First-principles data

Within PET-OMat-S (machine-learned potential), K4Ca4AsP3 (P-1) is found to have a volume of 32.3 Å³ per atom.